Computed values

| Formula | Symmetry | System | Functional | Remark | Result |
|---|---|---|---|---|---|
| SiC | F-43m | S on C's site at the C core of the 30° Shockley partial, Burgers vector 1/6⟨112⟩, line along ⟨110⟩, glide plane (111), core structure: glide set, with its core atoms paired along the line, one defect per 12.3 Å of line | dielectric-dependent r2SCAN hybrid on r2SCAN geometries | the same calculation in r2SCAN missed its lab check in Si | dislocation binding energy with the Fermi level at the middle of the band gap, positive if attractive, defect charge +2 in the bulk and +1 at the dislocation core 1.33 eV |
| Si | Fd-3m | interstitial F at the Frank partial of vacancy type, Burgers vector 1/3⟨111⟩, line along ⟨110⟩, fault plane (111), core structure: 5/7 ring, with every atom fourfold, one defect per 15.4 Å of line | DFT-r2SCAN | this method missed its lab check | dislocation binding energy for a Fermi level 0.15 eV above the valence band maximum, positive if attractive 1.21 eV; dislocation binding energy for a Fermi level 0.54 eV above the valence band maximum, positive if attractive 1.28 eV |
| GaAs (gallium(III) arsenide) | F-43m, cubic | selenium on the arsenic sublattice at the As-core Lomer dislocation, Burgers vector 1/2⟨110⟩, line along ⟨110⟩, glide plane (001), core structure: 5/7 ring, one defect per 16.0 Å of line | HSE06 on r2SCAN geometries | the same calculation in r2SCAN missed its lab check in Si; may be much too strong, as the cell's other dislocations add to the shear; includes the potential of a charged line, which depends on the cell; the crystal between the cell's cores is strongly sheared | dislocation binding energy for a Fermi level 0.28 eV above the valence band maximum, positive if attractive 0.04 eV; dislocation binding energy for a Fermi level 0.69 eV above the valence band maximum, positive if attractive 0.04 eV |
| AlN (aluminium nitride) | P63mc, hexagonal | Ga_Al at the perfect basal screw dislocation, Burgers vector 1/3⟨11-20⟩, line along ⟨11-20⟩, core structure: shuffle set, in the middle of a six-membered ring, one defect per 12.4 Å of line | dielectric-dependent r2SCAN hybrid on r2SCAN geometries | the same calculation in r2SCAN missed its lab check in Si | E_b to the dislocation (q = 0, E_b > 0 attractive) 0.22 eV |
| C (carbon) | Fd-3m, cubic | Si dopant on the C lattice site at the Shockley partial with 30° between its line and Burgers vector, Burgers vector 1/6⟨112⟩, line along ⟨110⟩, glide plane (111), core structure: glide set, with its core atoms paired along the line, one defect per 10.1 Å of line | HSE06 on r2SCAN geometries | the same calculation in r2SCAN missed its lab check in Si | dislocation binding energy for a Fermi level 0.07 eV above the valence band maximum, positive if attractive 1.78 eV; dislocation binding energy for a Fermi level 5.13 eV above the valence band maximum, positive if attractive 4.11 eV |
| InP (indium(III) phosphide) | F-43m, cubic | Si-on-P substitution at the In-core perfect 60° dislocation, Burgers vector 1/2⟨110⟩, line along ⟨110⟩, glide plane (111), core structure: glide set, with a 5/7 ring and a single period, one defect per 16.7 Å of line | HSE06 on r2SCAN geometries | the same calculation in r2SCAN missed its lab check in Si; includes the potential of a charged line, which depends on the cell | E_b to the dislocation (q = -1, E_b > 0 attractive) 0.73 eV |